First-principles data

formula	space group	system	functional	remark	result	measured
benitoite-type BaTiSi3O9 (0001)/hexagonal ZnO (0001)A	-	-	r2SCAN+rVV10 with HSE06 band edges	-	valence offset (film less substrate) -1.16 eV; conduction offset (film less substrate) 1.39 eV	-
δ-Ni2Si (101) deposited on PuBr3-type DyCl3 (010)	-	-	r2SCAN+rVV10	-	shortest distance across 2.28 Å; interface dipole 0.948 eV	-
P63/mmc Co(10-10) on P42/nmc ZrO2(001), fit 2	-	-	r2SCAN+rVV10	-	shortest distance across 1.88 Å; interface dipole 0.180 eV	-
cubic SrZrO3 (100)/cubic RbMnF3 (100)	-	-	r2SCAN+rVV10 with HSE06 band edges	-	valence offset (film less substrate) 0.158 eV; conduction offset (film less substrate) -0.479 eV	-
Zn3Al2S6	C2	(10-2) surface	r²SCAN	-	surface energy 0.62 J/m²	-
P63/mmc BaAgP(10-10) on Fd-3m Si(100), fit 2	-	-	r2SCAN+rVV10	-	shortest distance across 2.23 Å; interface dipole -1.45 eV	-
HfSSe/MoSeTe bilayer	-	-	HSE06 with r2SCAN's spin-orbit shift	unreliable, as it has next to no gap	computed lower sheet's gap 1.59 eV; computed upper sheet's gap 1.41 eV	-
cubic Ge (110)/cubic InP (110)	-	-	r2SCAN+rVV10 with HSE06 band edges	-	valence offset (film less substrate) 0.880 eV; conduction offset (film less substrate) 0.169 eV	the interface of Ge with InP: valence band offset = 0.64 eV (in size, photoemission), conduction band offset = 0.04 eV (in size, (110) face, amorphous Ge overlayer, photoemission)
monoclinic V2O5 (001)/rhombohedral Ca2PI (0001)	-	-	r2SCAN+rVV10 with HSE06 band edges	-	valence offset (film less substrate) -1.86 eV; conduction offset (film less substrate) -1.35 eV	-
MoSeS/MoTeS bilayer	-	-	HSE06 with r2SCAN's spin-orbit shift	-	computed lower sheet's gap 1.49 eV; computed upper sheet's gap 1.94 eV	-
monoclinic HfS3 (001)/trigonal Ge2Sb2Te5 (0001)	-	-	r2SCAN+rVV10 with HSE06 band edges	-	valence offset (film less substrate) -1.95 eV; conduction offset (film less substrate) -0.349 eV	-
AlSb/Al0.625Ga0.375Sb heterojunction, strained to InAs0.6875Sb0.3125 (001)	-	-	HSE06 + SOC	-	electron barrier from the first layer into the second -0.0342 eV; hole barrier from the first layer into the second -0.194 eV; computed first layer's gap 1.44 eV; computed second layer's gap 1.21 eV	-